Computed values

compound; system; functional; remark; initial-state chemical shift of the O 1s binding energy from its mean in the defect-free film [eV]; O 1s BE shift (initial state only, same atom, defective minus pristine) [eV]
amorphous Ga-Zn mixed oxide with a molar Ga-to-Zn ratio of 5:1; "O atom (bonded to 3 Ga; 3.46 Å from the defect) at an O vacancy holding two H (charge +2; as one H on metal and a hydroxyl; the missing O was bonded to 2 Ga and 1 Zn; nearest metals Ga at 1.8 Å, Ga at 2.1 Å, Zn at 2.5 Å, Ga at 2.9 Å and Ga at 3.1 Å)"; r2SCAN meta-GGA; "not checked against measurements; a learned potential made the glass; without the cell's charged background, about 0.2 eV higher per unit of positive charge; with the core hole its sign may differ"; 0.27; 0.16
amorphous In-Ga oxide (In:Ga = 1:2); "O atom (bonded to 3 Ga; 3.34 Å from the defect) at an O vacancy (charge +2; the missing O was bonded to 3 Ga; nearest metals Ga at 1.9 Å, Ga at 2.2 Å, Ga at 2.6 Å, In at 2.8 Å and Ga at 3.1 Å)"; r2SCAN meta-GGA; "not checked against measurements; a learned potential made the glass; includes a lasting rearrangement of the glass; without the cell's charged background, about 0.2 eV higher per unit of positive charge; with the core hole its sign may differ"; -0.08; -0.45
amorphous In-Ga mixed oxide with a molar In-to-Ga ratio of 3:1; "O atom (neighbours In at 2.11 Å (which has 5 O), In at 2.14 Å (5 O), In at 2.25 Å (5 O), In at 2.55 Å (5 O); 2.35 Å from the defect) at an O vacancy (charge +2; the missing O was bonded to 3 In; nearest metals In at 2.2 Å, In at 2.3 Å, In at 2.4 Å, Ga at 3.6 Å and Ga at 3.8 Å)"; r2SCAN meta-GGA; "not checked against measurements; a learned potential made the glass; includes a lasting rearrangement of the glass; without the cell's charged background, about 0.2 eV higher per unit of positive charge; with the core hole its sign may differ"; 1.01; 0.78
amorphous InGaZnO_x (In/Ga/Zn molar ratio 1/4/1); "O atom (bonded to 2 Ga and 2 Zn; 2.93 Å from the defect) at an O vacancy (charge 0; the missing O was bonded to 1 In, 1 Ga and 2 Zn; nearest metals Zn at 1.7 Å, In at 1.7 Å, Zn at 1.8 Å, Ga at 2.4 Å and Ga at 3.6 Å)"; r2SCAN meta-GGA; "not checked against measurements; a learned potential made the glass; with the core hole its sign may differ"; -0.20; 0.05
InGaZnO4 (amorphous, quench rate = 3 K/ps); "O atom (bonded to 2 Ga and 1 Zn; 3.41 Å from the defect) at an O vacancy (charge +2; the missing O was bonded to 1 Ga and 2 Zn; nearest metals Zn at 2.1 Å, Ga at 2.1 Å, Zn at 2.9 Å, In at 2.9 Å and Ga at 3.1 Å)"; r2SCAN meta-GGA; "not checked against measurements; a learned potential made the glass; includes a lasting rearrangement of the glass; without the cell's charged background, about 0.2 eV higher per unit of positive charge; with the core hole its sign may differ"; -0.01; -0.11
amorphous InGaZnO_x (In/Ga/Zn molar ratio 1/2/1); "O atom (bonded to 2 Ga and 2 Zn; 3.75 Å from the defect) at interstitial H (charge +1; as a hydroxyl; nearest metals Zn at 2.4 Å, Ga at 2.5 Å, In at 2.7 Å, Zn at 2.8 Å and Zn at 2.9 Å)"; r2SCAN meta-GGA; "not checked against measurements; a learned potential made the glass; without the cell's charged background, about 0.2 eV higher per unit of positive charge; with the core hole its sign may differ"; 0.20; 0.09
amorphous InGaZnO_x (In/Ga/Zn molar ratio 3/1/2); "O atom (bonded to 1 In, 1 Ga and 2 Zn; 3.94 Å from the defect) at interstitial H (charge -1; as H on metal; nearest metals Ga at 1.7 Å, In at 1.9 Å, In at 2.3 Å, Zn at 3.2 Å and Ga at 3.5 Å)"; r2SCAN meta-GGA; "not checked against measurements; a learned potential made the glass; usually not the lowest form at this charge; without the cell's charged background, about 0.2 eV higher per unit of positive charge; with the core hole its sign may differ"; 0.72; -0.03
amorphous Ga-Zn mixed oxide with a molar Ga-to-Zn ratio of 2:1; "O atom (bonded to 2 Ga and 1 Zn; to 2 Ga and 2 Zn without the defect; 2.52 Å from the defect) at interstitial H (charge -1; as H on metal; nearest metals Ga at 1.6 Å, Zn at 1.8 Å, Ga at 3.0 Å, Ga at 3.1 Å and Ga at 3.2 Å)"; r2SCAN meta-GGA; "not checked against measurements; a learned potential made the glass; usually not the lowest form at this charge; includes a lasting rearrangement of the glass; without the cell's charged background, about 0.2 eV higher per unit of positive charge; with the core hole its sign may differ"; -0.07; -0.19
amorphous In-Zn oxide (In:Zn = 2:1); "O atom (bonded to 2 In and 2 Zn; 2.70 Å from the defect) at an O vacancy holding two H (charge +2; as one H on metal and a hydroxyl; the missing O was bonded to 4 In; nearest metals In at 1.9 Å, In at 2.0 Å, In at 2.4 Å, In at 2.6 Å and In at 3.3 Å)"; r2SCAN meta-GGA; "not checked against measurements; a learned potential made the glass; includes a lasting rearrangement of the glass; without the cell's charged background, about 0.2 eV higher per unit of positive charge; with the core hole its sign may differ"; -0.20; 0.63
amorphous In-Zn mixed oxide with a molar In-to-Zn ratio of 5:1; "O atom (bonded to 2 In and 2 Zn; 3.79 Å from the defect) at an O vacancy holding one H (charge +1; as H on metal; the missing O was bonded to 3 In; nearest metals In at 2.0 Å, In at 2.0 Å, In at 2.2 Å, Zn at 3.3 Å and In at 3.6 Å)"; r2SCAN meta-GGA; "not checked against measurements; a learned potential made the glass; without the cell's charged background, about 0.2 eV higher per unit of positive charge; with the core hole its sign may differ"; -0.17; 0.05
amorphous In-Ga oxide (In:Ga = 1:5); "O atom (bonded to 3 Ga; 3.91 Å from the defect) at interstitial H (charge +1; as a hydroxyl; nearest metals Ga at 2.4 Å, In at 2.6 Å, Ga at 2.7 Å, Ga at 2.9 Å and Ga at 3.0 Å)"; r2SCAN meta-GGA; "not checked against measurements; a learned potential made the glass; without the cell's charged background, about 0.2 eV higher per unit of positive charge; with the core hole its sign may differ"; 0.42; 0.12
amorphous InGaZnO_x (In/Ga/Zn molar ratio 1/3/6); "O atom (bonded to 1 Ga and 2 Zn; 3.14 Å from the defect) at an O vacancy holding one H (charge +1; as H on metal; the missing O was bonded to 1 Ga and 3 Zn; nearest metals Ga at 1.8 Å, Zn at 2.0 Å, Zn at 2.3 Å, Zn at 2.8 Å and Ga at 3.4 Å)"; r2SCAN meta-GGA; "not checked against measurements; a learned potential made the glass; without the cell's charged background, about 0.2 eV higher per unit of positive charge; with the core hole its sign may differ"; 0.30; 0.10